{"compound": "a shorted capacitor of polar (Pca21) HfO2 (001) between Ti-ended TiN(111) electrodes", "system": "8 cation planes thick, rock-salt TiN strained to fit the film, abrupt single-domain model, polarization counted from cubic fluorite, polarized from bottom to top, with one O moved from the film's outermost layer into the electrode at the bottom interface, one per 79 Å², neutral cell", "method": "r2SCAN+rVV10", "remark": "not checked against measurements; an electrode reconstructed; the defect may be spread over several sites", "shortest vacancy–Ti distance after geometry optimization [angstrom]": 1.86, "shortest vacancy–O distance after geometry optimization [angstrom]": 2.40, "shortest vacancy–Hf distance after geometry optimization [angstrom]": 2.33, "distance from the moved O to the nearest Ti after relaxation [angstrom]": 2.11, "distance from the moved O to the nearest O (after relaxation) [Å]": 2.82}